Within PBE, a neutral Te interstitial in GeSb2Se2Te2 in R3m (28-atom cell, from the pure elements) (remark: doubtful: it includes the strain energy of another functional's geometry) is found to have a defect formation energy of 2.6 eV.
Within PBE, MnP-type vanadium monosulfide(100) (11.7 Å thin film) is found to have a surface energy of 1.0 J/m2.
Sn3Si in P-4m2 was studied in PBE, where its lattice constant a equals 4.487 Å and its lattice constant c equals 6.385 Å.
Within PBEsol, Cr3VB3C(010) in Amm2 (5.9 Å thin film) (remark: doubtful) is found to have a density of states within about 0.2 eV of the Fermi level of 0.809 states/eV per atom.
Within r²SCAN, the (010) surface of GaAl4As5 in Cm (6.0 Å film) is found to have a calculated band gap of 0.7 eV.
TiHfSi2 in Pmn21 was studied in vdW-DF2, where its density of states within about 0.4 eV of the Fermi level equals 0.352 states/eV per atom.
Within PBE+D3, the neutral V_O defect (site 1 of 2) in Al3GaO6 in R3 (40-atom supercell, referenced to the pure elements) (remark: doubtful: it includes the strain energy of another functional's geometry) is found to have a defect formation energy of 5.4 eV.
MoMgPbSrO6 in I-4 was studied in PBEsol (remark: doubtful: the cell and its end members may not have kept one structure), where its energy of mixing from Sr2MgMoO6 and Pb2MgMoO6 in the I4/m structure equals -1.672 meV/atom.
The neutral V_O defect in TaLaBa2O6 in R-3 (30-site supercell) was studied in PBE, where its calculated widest gap near the Fermi level equals 2.796 eV and its calculated gap between filled and empty levels equals 0.169 eV.
TiNbCa2O6 in P4/mmm was studied in PBEsol, where its energy of formation equals -3.1 eV/atom.
The neutral V_Co defect in Co3Ti3Ge2Si in P3 (27-atom supercell, referenced to the pure elements) was studied in MACE-MPA-0 (machine-learned potential), where its defect formation energy equals 1.6 eV.
PbCdSeTe(11-20) in P3m1 (6.9 Å thin film) was studied in PBEsol, where its electron affinity equals 3.5 eV.